Simulation summary

Compound; Space group; System; Theory; Remark; Surface energy σ [J/m^2]; experiment
Au8In; C2/m, No. 12; (100) surface, 4.3 Å film; HSE06; doubtful: it includes the strain energy of another functional's geometry; 0.96; -
BaSnNb2O8; C2/m, No. 12; (100) surface, 9.0 Å film; HSE06; -; 1.68; -
Hf2TiNbN4; R3m; (11-20) surface, 4.7 Å film; HSE06; doubtful: it includes the strain energy of another functional's geometry; 2.73; -
Ag3Te2; P-42_1m, No. 113; (001) surface, 15.4 Å film; PBEsol; -; 0.30; -
Ba4Mg3Ag; P4/mmm, No. 123; (110) surface, 11.9 Å film; HSE06; doubtful: it includes the strain energy of another functional's geometry; 0.40; -
Sc3Rh2Ag; P4/mmm, No. 123; (110) surface, 6.8 Å film; r²SCAN; -; 1.47; -
TiV2; P63/mmc; (10-10) surface, 4.3 Å film; PBEsol; -; 2.30; -
Sc2S2Te; Immm, No. 71; (010) surface, 10.1 Å film; HSE06; -; 0.35; -
YIr4Ge6; I-42m, No. 121; (100) surface, 9.9 Å film; rev-vdW-DF2; doubtful: it includes the strain energy of another functional's geometry; 1.91; -
BaMnRuP2; I-4m2; (100) surface, 5.8 Å film; rMS-RPBEl; doubtful: it includes the strain energy of another functional's geometry; 1.23; -
MgZrAg; P4/nmm, No. 129; (110) surface, 11.6 Å film; rMS-RPBEl; doubtful: it includes the strain energy of another functional's geometry; 1.30; -
MgO; P6_3mc, No. 186; (10-10) surface, 11.3 Å film; HSE03; doubtful: it includes the strain energy of another functional's geometry; 1.57; MgO (Fm-3m): mean surface energy 1 J/m² (298 K, in vacuum or inert gas)
NbWMo2; Immm, No. 71; (100) surface, 7.9 Å film; HSE06; doubtful: it includes the strain energy of another functional's geometry; 3.78; -
Cd3HgS4; Pmn21; (010) surface, 14.3 Å film; HSE06; -; 0.28; -
Hf2Pt3Pd; P4mm, No. 99; (110) surface, 7.2 Å film; HSE12s; doubtful: it includes the strain energy of another functional's geometry; 1.54; -
Cd2OS; Cm, No. 8; (010) surface, 7.7 Å film; HSE06; -; 0.45; -
NbCuSn; Pnma, No. 62; (001) surface, 11.8 Å film; r²SCAN; -; 1.56; -
CdCN2; I-42d, No. 122; (110) surface, 6.9 Å film; r2SCAN+D3(BJ); doubtful: it includes the strain energy of another functional's geometry; 0.39; -
PdAgZnIn; F-43m, No. 216; (110) surface, 6.8 Å film; PET-OMat-S (machine-learned potential); -; 0.68; -
Sr4Au2N; I4/mmm, No. 139; (100) surface, 12.6 Å film; BEEF-vdW; doubtful: it includes the strain energy of another functional's geometry; 0.45; -
Mo3MnGa2C2; P3m1, No. 156; (11-20) surface, 6.0 Å film; PET-OMat-S (machine-learned potential); -; 2.11; -
CsNaCd2Sb2; P-3m1, No. 164; (11-20) surface, 9.7 Å film; r²SCAN; -; 0.28; -
ZrWMoN2; Cc; (010) surface, 7.8 Å film; r2SCAN+SOC; doubtful: it includes the strain energy of another functional's geometry; 2.47; -
Nb2MnPd; P4/mmm, No. 123; (110) surface, 4.1 Å film; BLYP; doubtful: it includes the strain energy of another functional's geometry; 1.61; -
ScGaN2; Cm; (010) surface, 6.7 Å film; PBEsol; -; 1.43; -
brookite (TiO2); -; (010) surface, 4.6 Å film; r²SCAN; -; 0.94; TiO2 (brookite, Pbca): mean surface energy 1 J/m² (calorimetry)
TaGeSb; P4/nmm, No. 129; (100) surface, 9.3 Å film; r²SCAN; -; 1.54; -
CaPt2In; P6_3/mmc, No. 194; (10-10) surface, 7.9 Å film; HSE06; doubtful: it includes the strain energy of another functional's geometry; 1.24; -
InSn2Te3; P-3m1; (11-20) surface, 4.4 Å film; r2SCAN+SOC; doubtful: it includes the strain energy of another functional's geometry; 0.18; -
ordered FeGe0.5Si0.5; P4/mmm, No. 123; (110) surface, 7.9 Å film; PBEsol; -; 1.61; -
Cs2PtH4; P42/mnm; (100) surface, 9.1 Å film; PET-OMAD-S+D3(BJ) (machine-learned potential); -; 0.33; -
ordered In0.8Al0.2As; I-4, No. 82; (100) surface, 9.5 Å film; r2SCAN+rVV10; -; 1.01; -